Calculated properties

crystal & system & method & remark & reaction threshold energy from thermochemistry at 0 K [eV] \\
\hline
the gas-phase dissociative ionization e⁻ + nPrSH → CH3CH2CHSH + H⁺ + 2 e⁻ & parent molecule: 1-propanethiol & PBE0-D3(BJ)//ωB97X-D3(BJ) & not checked against measurements & 17.44 \\
dissociative electron attachment to gas-phase RuH(PF$_{3}$) forming PF$_{3}$⁻ and RuH & - & CCSD(T)//ωB97X-D3(BJ) & not checked against measurements & 2.57 \\
the gas-phase ion-pair formation e⁻ + SnMe2F2 → SnMe2F⁺ + F⁻ + e⁻ & - & PBE0-D3(BJ)//ωB97X-D3(BJ) & not checked against measurements & 8.88 \\
gas-phase dissociative ionization e⁻ + GeF4(PMe3) → GeF3(PMe3) + F⁺ + 2 e⁻ & - & ωB97M-V//ωB97X-D3(BJ) & not checked against measurements & 22.60 \\
gas-phase dissociative ionization e⁻ + Te(iPr) → Te⁺ + iPr + 2 e⁻ & - & r2SCAN-D4//ωB97X-D3(BJ) & not checked against measurements; a structure keeps a stray imaginary mode & 10.93 \\
the gas-phase dissociative ionization e⁻ + COBr2 → COBr + Br⁺ + 2 e⁻ & - & r2SCAN-D4//ωB97X-D3(BJ) & not checked against measurements & 14.32 \\
dissociative electron attachment to gas-phase GeClI$_{3}$ yielding GeI$_{3}$⁻ + Cl & - & B2GP-PLYP-D3(BJ)//ωB97X-D3(BJ) & not checked against measurements & -0.22 \\
the gas-phase ion-pair formation e⁻ + Zr(CH2SiMe3)Cl3 → Zr(CH2SiMe3)Cl2⁺ (rearranged) + Cl⁻ + e⁻ & - & B2GP-PLYP-D3(BJ)//ωB97X-D3(BJ) & not checked against measurements & 7.51 \\
gas-phase DEA reaction WOF$_{4}$(AsH$_{3}$) + e⁻ → WOF$_{3}$(AsH$_{3}$) + F⁻ & - & ωB97M-V//ωB97X-D3(BJ) & not checked against measurements & 1.72 \\
the gas-phase ion-pair formation e⁻ + AlMe2Cl → AlMe2⁺ + Cl⁻ + e⁻ & - & PBE0-D3(BJ)//ωB97X-D3(BJ) & not checked against measurements & 7.83 \\
dissociative (e,2e) reaction of gas-phase GaS yielding Ga⁺ and atomic S & - & ωB97M-V//ωB97X-D3(BJ) & not checked against measurements & 9.42 \\
gas-phase DEA reaction TiH$_{4}$ + e⁻ → TiH$_{3}$ + H⁻ & - & ωB97M-V//ωB97X-D3(BJ) & not checked against measurements & 1.49 \\
dissociative electron attachment to gas-phase TaH$_{2}$F yielding TaH$_{2}$⁻ + F & - & ωB97M-V//ωB97X-D3(BJ) & not checked against measurements; a ground state's spin is unsure & 5.98 \\
gas-phase dissociative electron attachment e⁻ + Zn(OH)(iPr-amd) → Zn(OH)⁻ + iPr-amd & iPr-amd: N,N'-diisopropylacetamidinato & PBE0-D3(BJ)//ωB97X-D3(BJ) & not checked against measurements & 2.13 \\
gas-phase dissociative ionization e⁻ + dmap → (CH3)2NCH2C(O)CH3 + H⁺ + 2 e⁻ & parent molecule: 1-dimethylamino-2-propoxyl radical & CCSD(T)//ωB97X-D3(BJ) & not checked against measurements & 14.15 \\
CFCl$_{2}$⁺ + Cl + 2e⁻ channel in electron ionization of gaseous CFCl$_{3}$ & - & ωB97M-V//ωB97X-D3(BJ) & - & 11.33 \\